Calculated properties

At the r2SCAN level, zinc-blende Si₀.₅Ge₀.₅ (110) (7.8 Å thick hydrogen-passivated film) shows a z_max − z_min of the non-H nuclei in the slab of 5.827 Å and a shortest distance between non-H atoms of 2.383 Å.